At the r²SCAN level, Ba1 Pb2 Rh3 (P6/mmm) shows a D(E) averaged from about 0.2 eV below to about 0.2 eV above E<sub>F</sub> of 0.414 states/eV per atom.
At the LDA level, C5 Mo2 Si2 Ti1 (P3m1) shows a D(E) averaged from about 0.2 eV below to about 0.2 eV above E<sub>F</sub> of 0.436 states/eV per atom.